Computed values

r²SCAN run on Ti2Na2AgKO6 (space group C2) finished: calculated band-gap energy = 2.4 eV
PET-OMat-S+D3(BJ) (machine-learned potential) run on MoSeTe (space group P3m1) finished: enthalpy of formation = -0.5 eV atom⁻¹
HSE06@PBE run on diamond cubic silicon (111) (space group Fd-3m), 18.9 Å film with H-terminated surfaces finished: calculated band-gap energy = 1.4 eV; vs lab value: bulk Si (cubic, Fd-3m): band gap 1.12 eV (298 K)
MACE-MPA-0 (machine-learned potential) run on tetragonal thallium indium diselenide (101), film thickness 5.2 Å finished: surface energy per unit area = 0.1 J/m^2
PBE+D3(BJ) run on LiC (010) (space group Immm), film thickness 21.7 Å finished: EA = 3.6 eV
GGA-PBEsol run on BVS4 (space group I-4) finished: calculated width of the largest electronic gap close to E_F = 0.523 eV, calculated gap between the highest occupied and lowest unoccupied levels = 0.523 eV
GGA-PBEsol run on NiCoRu (space group P3m1) finished: lowest optical phonon frequency at Γ (imaginary shown as negative) = 123.8 1/cm
GGA-PBEsol run on Zr2W2C3 (space group R3m), neutral W vacancy (site 1 of 2), 28-atom cell finished: electronic DOS in a window of about ±0.4 eV centered on the Fermi energy = 0.357 states/eV per atom
GGA-PBEsol run on Ni2Cu (space group I4/mmm), (100) surface, 3.7 Å film finished: surface energy per unit area = 2.4 J/m^2
GGA-PBE run on ordered TlCl0.5Br0.5 (11-20) (space group R-3m), film thickness 9.1 Å finished: calculated band-gap energy = 2.9 eV
r²SCAN run on ordered Sc0.5In0.5N (space group P3m1), neutral O interstitial (O_i), 36-site supercell, all Δμ = 0 relative to the elemental phases finished: defect formation enthalpy ΔH_f = 0.5 eV
DFT-LDA run on NiCo2Si6 (001) (space group Immm), film thickness 11.2 Å finished: average nearest-neighbor distance = 2.280 Å, film thickness measured between the outermost atomic centers = 9.440 Å, smallest interatomic separation = 2.240 Å
rigid-ion Morse (force field) run on cobalt ferrite (space group Fd-3m) finished: atomic volume = 10 Å3/atom
SevenNet-l3i5 (machine-learned potential) run on ordered Mg0.5Zn0.5F2 (space group Cmmm), neutral Mg vacancy defect (Vac_Mg), in-plane biaxial strain of -2%, (001)-oriented ({001} in the tetragonal setting), supercell size 24 atoms, elemental reference states finished: defect formation enthalpy ΔH_f = 12.0 eV
r²SCAN run on Ta2TiC3 (space group I4/mmm) finished: calculated band-gap energy = 0.0 eV
GGA-PBE run on TiGe3As4O2 (space group P1) finished: average distance between each Ti atom and its closest neighbour = 1.758 Å